Simulation summary

Calculations on the surface reaction CH(a) → C(a) + H(a) on the Ru(0001) facet with harmonic transition-state theory on RPBE//rev-vdW-DF2 yield a base-10 logarithm of the forward reaction rate constant in s⁻¹ at 200 °C of 4.7, a base-10 logarithm of the forward reaction rate constant in s⁻¹ at 300 °C of 6.2, a base-10 logarithm of the forward reaction rate constant in s⁻¹ at 400 °C of 7.2 and a 300 °C reverse rate constant per site at unit coverages, log10(k/s⁻¹) of 6.6.
Calculations on the bond scission of adsorbed CH3C(CH3)N that gives CH3C(CH2)N* and H* on molybdenum (321) with harmonic transition-state theory on optB88-vdW//rev-vdW-DF2 (remark: the same calculation in rev-vdW-DF2 missed its lab check on barriers) yield a base-10 logarithm of the forward reaction rate constant in s⁻¹ at 200 °C of 10.8, a base-10 logarithm of the forward reaction rate constant in s⁻¹ at 300 °C of 11.1, a base-10 logarithm of the forward reaction rate constant in s⁻¹ at 400 °C of 11.3 and a 300 °C reverse rate constant per site at unit coverages, log10(k/s⁻¹) of 4.3.